Calculated properties

formula  symmetry  case  theory  remark  total magnetic moment per atom [Bohr magnetons per atom]
rubidium nickel chloride (RbNiCl3)  P63/mmc, no. 194  uniaxial strain ∥ [0001]: +1%  PBE+U  -  0.40
HfZrV2S8  P2/m, no. 10  +2.25% shear deformation between [010] and [100]  PBE+D3(BJ)  -  0.17
Mg3Cu5O8  Pm, no. 6  -  PBE  -  0.14
CsNiZn3F9  P-6c2  -  r2SCAN  -  0.14
ReSeTe  P-6m2, no. 187  -  LDA  -  0.00
Sr2TiCrO6  P4/mmm  -1.5% biaxial strain in the (001) plane  PBE  -  0.20
LuVHg  Fmm2, no. 42  ε_biax = -2% in the (010) plane  PBE  -  0.00
NiPt2  Fm-3m  -  r2SCAN  -  0.71
VW2NbS8  P3m1, no. 156  ε_biax = +2.25% in the (0001) plane  PBE+D3(BJ)  -  0.08
MnFe2Pd4Ni5  Pmm2  +2% biaxial strain in the (001) plane  PBEsol  -  1.19
MnFeNi2  Pmmm, no. 47  +1.5% biaxial strain in (010), no Poisson relaxation  PBEsol  -  0.00
InMnO3  P63/mmc  -2.4% biaxial strain in the (0001) plane  HSE06  not the ground state  0.80